Calculated properties

compound & space group & system & functional & remark & result \\
\hline
Hg$_4$SSe$_2$Te & Amm2 & - & DFT (LDA) & - & minimum optical phonon frequency ω$_{min}$ at the Γ point (imaginary modes negative) 10.81 cm^-1 \\
SnSrTi2O6 & P4mm & - & DFT-PBE & - & minimum optical phonon frequency ω$_{min}$ at the Γ point (imaginary modes negative) -55.33 cm^-1; direction-averaged optical dielectric constant 5.840; orientationally averaged refractive index in the long-wavelength limit 2.417; optical anisotropy Δn (n$_e$ − n$_o$) -0.212 \\
Ge$_5$Si$_3$ & P3m1 & - & DFT-PBE & - & minimum optical phonon frequency ω$_{min}$ at the Γ point (imaginary modes negative) 51.71 cm^-1 \\
Ag$_3$Hg$_3$Sn$_2$ & Pmm2 & - & PET-OMAD-S (machine-learned potential) & - & minimum optical phonon frequency ω$_{min}$ at the Γ point (imaginary modes negative) 20.35 cm^-1 \\
CaMg$_4$Yb & P$\bar{6}$m2 & - & PET-OMat-S (machine-learned potential) & - & minimum optical phonon frequency ω$_{min}$ at the Γ point (imaginary modes negative) 56.51 cm^-1 \\
Ca$_2$ZnMoO$_6$ & I4/m & on the lattice of Sr2ZnMoO6 & DFT-PBEsol & - & minimum optical phonon frequency ω$_{min}$ at the Γ point (imaginary modes negative) -137.0 cm^-1; direction-averaged optical dielectric constant 5.524; orientationally averaged refractive index in the long-wavelength limit 2.350; optical anisotropy Δn (n$_e$ − n$_o$) -0.005 \\
TiTaGeSi$_3$ & C222 & - & PET-OMat-S (machine-learned potential) & - & minimum optical phonon frequency ω$_{min}$ at the Γ point (imaginary modes negative) 88.83 cm^-1 \\
Hg$_3$S$_2$Se & P3m1 & - & DFT-r2SCAN & - & minimum optical phonon frequency ω$_{min}$ at the Γ point (imaginary modes negative) 18.21 cm^-1 \\
MgCd$_2$ZnTe$_4$ & Cm & - & MACE-MPA-0+D3(BJ) (machine-learned potential) & - & minimum optical phonon frequency ω$_{min}$ at the Γ point (imaginary modes negative) 25.88 cm^-1 \\
ErV & P$\bar{6}$m2 & - & PET-OMat-S (machine-learned potential) & doubtful: it relaxed to a cell whose proportions differ from the given one's by over 8% & minimum optical phonon frequency ω$_{min}$ at the Γ point (imaginary modes negative) 81.72 cm^-1 \\
tetragonal CsAuCl$_3$ perovskite & - & +2.4% uniaxial strain along [001], other dimensions held & DFT-PBEsol & - & minimum optical phonon frequency ω$_{min}$ at the Γ point (imaginary modes negative) 31.80 cm^-1 \\
zirconium silicate & P6$_3$mc & - & MACE-MPA-0 (machine-learned potential) & - & minimum optical phonon frequency ω$_{min}$ at the Γ point (imaginary modes negative) 25.80 cm^-1 \\
TiNbSe4 & Cmmm & - & MACE-MPA-0 (machine-learned potential) & - & minimum optical phonon frequency ω$_{min}$ at the Γ point (imaginary modes negative) 23.95 cm^-1 \\
gallium arsenide & R$\bar{3}$m & - & PBE+D3(BJ) & - & minimum optical phonon frequency ω$_{min}$ at the Γ point (imaginary modes negative) 48.00 cm^-1 \\
chalcopyrite cadmium silicon arsenide & - & - & PET-OMAD-S+D3(BJ) (machine-learned potential) & - & minimum optical phonon frequency ω$_{min}$ at the Γ point (imaginary modes negative) 38.74 cm^-1 \\
CuAu-ordered Ga$_2$PAs & P$\bar{4}$m2 & -3% biaxial strain in the (001) plane & GFN1-xTB (tight binding) & - & minimum optical phonon frequency ω$_{min}$ at the Γ point (imaginary modes negative) 69.28 cm^-1 \\
RbLaAsCl & R3m & - & PET-OMAD-S (machine-learned potential) & - & minimum optical phonon frequency ω$_{min}$ at the Γ point (imaginary modes negative) 67.86 cm^-1 \\
GaAl$_3$N$_4$ & Pm & - & DFT-PBEsol & - & minimum optical phonon frequency ω$_{min}$ at the Γ point (imaginary modes negative) 171.5 cm^-1; direction-averaged optical dielectric constant 4.837; orientationally averaged refractive index in the long-wavelength limit 2.199 \\
Sc$_2$InAl$_2$N$_5$ & R$\bar{3}$m & - & PET-OMat-S+D3(BJ) (machine-learned potential) & - & minimum optical phonon frequency ω$_{min}$ at the Γ point (imaginary modes negative) 100.9 cm^-1 \\
Ag$_2$AsO$_3$F & C2/c & - & DFT-PBEsol & - & minimum optical phonon frequency ω$_{min}$ at the Γ point (imaginary modes negative) 21.04 cm^-1 \\
LaYN$_2$ & P4/mmm & - & DFT (LDA) & doubtful: differences from other cells or methods may come from unequal k-meshes, smearings or other settings & minimum optical phonon frequency ω$_{min}$ at the Γ point (imaginary modes negative) -369.6 cm^-1 \\
BaTiSb2 & I4/mmm & - & SevenNet-l3i5 (machine-learned potential) & - & minimum optical phonon frequency ω$_{min}$ at the Γ point (imaginary modes negative) -64.03 cm^-1 \\
Al2NP & R3m & +1% uniaxial strain along [11-20], other dimensions held & PBE+D3 & - & minimum optical phonon frequency ω$_{min}$ at the Γ point (imaginary modes negative) 154.7 cm^-1 \\
GeSi5 & Imm2 & +3% uniaxial strain along [001], other dimensions held & DFT-PBEsol & - & minimum optical phonon frequency ω$_{min}$ at the Γ point (imaginary modes negative) 115.4 cm^-1 \\